DFT results

Within r2SCAN, the (0 1 1) K5O surface (space group Pmmn, No. 59) (remark: perhaps lowered by a distortion) is found to have a surface energy σ of 0.12 J/m².
Within r2SCAN+rVV10, the (0001) GeSb2Te4 surface (space group R3m, No. 160) is found to have a surface energy σ of 0.17 J/m².